First-principles data

gaseous SiO(OH)2, name: dihydroxooxosilicon by G0W0@ωB97X-D3(BJ)//ωB97X-D3(BJ) (remark: not checked against measurements) => IE of occupied level 9, numbered from the top with degenerate levels merged 20.8 eV, IE of occupied level 10, numbered from the top with degenerate levels merged 28.6 eV, IE of occupied level 11, numbered from the top with degenerate levels merged 33.0 eV